First-principles data

According to r²SCAN ΔSCF on r²SCAN+rVV10 geometries, a surface Ru atom (bonded to 6 Al and 4 Ru, and to C and Al of the adsorbate; 0.2 Å above the adsorbate-free surface's top heavy atom) beside intact adsorbed AlMe2(OiPr) on bare RuAl(110) (coverage 1.00 per nm²) (remark: its lab check passed, but had no case like this; at best metastable, as a reacted form is lower) has a ΔE<sub>B</sub>(Ru 3d5/2) relative to the substrate line of 0.19 eV, an initial-state Ru 3d5/2 chemical shift referenced to the substrate signal of 0.19 eV and a final-state (screening) contribution to the Ru 3d5/2 binding energy shift from the substrate line of 0.00 eV.